Q: What does DFT (r2SCAN) give for an O atom (bonded to 2 Ga and 1 Zn; 2.74 Å from the defect) at an O vacancy holding one H (charge +1; as H on metal; the missing O was bonded to 1 Ga and 2 Zn; nearest metals Ga at 1.8 Å, Zn at 2.1 Å, Zn at 2.8 Å, In at 3.1 Å and Ga at 3.7 Å) in a-InGaZnO4 at a low density of 4.75 g/cm³ (remark: such values missed their lab check; a learned potential made the glass)?
A: The ¹⁷O C_Q is 5.44 MHz and the quadrupolar asymmetry is 0.49.

Q: What does HSE06-D3(BJ)//r2SCAN+rVV10 give for the reaction O-InMe2* + NH2 → O-InMe(CH2)* + NH3 (hydrogen abstraction by a radical; following O-H* + InMe3 → O-InMe2* + CH4; the grafted In is bonded to one O and one OH of the surface) on (101) surface of α-cristobalite SiO2 with 4.9 Q³ silanols per nm² (A_cell = 1.63 nm²) (remark: not checked against measurements; no other adsorption site was searched)?
A: The adsorption energy prior to reaction (negative values indicate binding) is -0.22 eV.